## Mg3BN3 (magnesium boronitride) (P6_3/m), (0001) surface, 4.5-Å-thick slab
r2SCAN results
calculated E_g^dir: 2.540 eV

## PbO2 (lead(IV) oxide) (C2/m), (100) surface, 7.8-Å-thick slab
PBEsol results
calculated E_g^dir: 0.725 eV